Ba2 In1 Se5 Y1 [#36] by HSE06 with spin-orbit coupling where it matters, at 300 K → density-of-states mass of the electrons in HSE06 0.27 mₑ
Hf3 N4 Sc2 [#12] by r²SCAN → volume 12.8 Å³ per atom